{"compound": "ZnO with dual cation substitution by Na (25%) and Ga (25%) in the layered-hexagonal (h-BN-type) phase, layers held planar", "system": "unstressed, disorder represented by a single Zn24Na12Ga12O48 quasirandom cell", "method": "r²SCAN+rVV10", "volume per cation site [Å³]": 23.25, "c/a ratio": 1.239}
{"compound": "polar orthorhombic HfO2 (space group 29) with a cation-site Zr fraction of 25%", "system": "unstressed, disorder represented by a single Hf24Zr8O64 quasirandom cell", "method": "r²SCAN+rVV10", "volume per cation site [Å³]": 33.30, "mean polar displacement of the anions from their fluorite sites [Å]": 0.288}
{"compound": "ZB GaN containing 8.33% magnesium and 8.33% silicon (cation basis)", "system": "unstressed, disorder represented by a single Ga40Mg4Si4N48 quasirandom cell", "method": "r²SCAN+rVV10", "volume per cation site [Å³]": 22.41}
{"compound": "wurtzite GaN containing 41.7 at.% scandium relative to total cations", "system": "(0001) film under -1% biaxial strain, one quasirandom Ga28Sc20N48 supercell, lowest of the unconstrained polarization-reversal paths found, 48 f.u. reversed", "method": "r²SCAN+rVV10", "volume per cation site (at the transition state) [Å³]": 24.99, "c/a ratio (at the transition state)": 1.606, "calculated band gap (at the transition state) [eV]": 2.74}
{"compound": "Li/Ga co-doped rocksalt ZnO with 4.17% Li and 4.17% Ga on the cation sites", "system": "unstressed, disorder represented by a single Zn44Li2Ga2O48 quasirandom cell", "method": "r²SCAN+rVV10", "volume per cation site [Å³]": 19.13}
{"compound": "polar orthorhombic (Pca21) ZrO2 with Nb on 12.5% of the cation sites and N on 6.25% of the anion sites", "system": "unstressed, disorder represented by a single Zr28Nb4O60N4 quasirandom cell", "method": "r²SCAN+rVV10", "volume per cation site [Å³]": 33.61, "mean polar displacement of the anions from their fluorite sites [Å]": 0.287}
{"compound": "polar orthorhombic (Pca21) HfO2 with Al on 6.25% of the cation sites and compensating vacancies on 1.56% of the O sites", "system": "(001) film under 0% biaxial strain, one quasirandom Hf30Al2O63 supercell, lowest of the unconstrained polarization-reversal paths found, 32 f.u. reversed", "method": "r²SCAN+rVV10", "volume per cation site (at the transition state) [Å³]": 33.09, "calculated band gap (at the transition state) [eV]": 4.12}
{"compound": "wurtzite ZnO containing 33.3 at.% beryllium relative to total cations", "system": "unstressed, disorder represented by a single Zn32Be16O48 quasirandom cell", "method": "r²SCAN+rVV10", "volume per cation site [Å³]": 19.75, "c/a ratio": 1.608, "mean internal parameter u": 0.3792}
{"compound": "wurtzite GaN containing 16.7 at.% scandium relative to total cations", "system": "(0001) film under -1% biaxial strain, one quasirandom Ga40Sc8N48 supercell, lowest of the unconstrained polarization-reversal paths found, 48 f.u. reversed", "method": "r²SCAN+rVV10", "volume per cation site (at the transition state) [Å³]": 23.70, "c/a ratio (at the transition state)": 1.666, "calculated band gap (at the transition state) [eV]": 2.52}
{"compound": "wurtzite Al0.75Sc0.25N containing 8.33 at.% indium relative to total cations", "system": "unstressed, disorder represented by a single Al32Sc12In4N48 quasirandom cell", "method": "r²SCAN+rVV10", "volume per cation site [Å³]": 23.22, "c/a ratio": 1.562, "mean internal parameter u": 0.3891}
{"compound": "tetragonal (P42/nmc) Hf0.5Zr0.5O2:Nd with Nd at a cation-site fraction of 18.8% and compensating V_O at an O-site fraction of 4.69%", "system": "unstressed, disorder represented by a single Hf13Zr13Nd6O61 quasirandom cell", "method": "r²SCAN+rVV10", "remark": "the tetragonal cell is distorted, and is tetragonal only on average; nearer to cubic than to tetragonal", "volume per cation site [Å³]": 34.65}
{"compound": "polar orthorhombic (Pca21) ZrO2 with Sc on 6.25% of the cation sites and compensating vacancies on 1.56% of the O sites", "system": "(111) film, -2% biaxial strain, Zr30Sc2O63 SQS cell, homogeneous polarization switching via Pbcm with O crossing the cation planes", "method": "r²SCAN+rVV10", "volume per cation site (at the transition state) [Å³]": 32.59, "calculated band gap (at the transition state) [eV]": 3.56}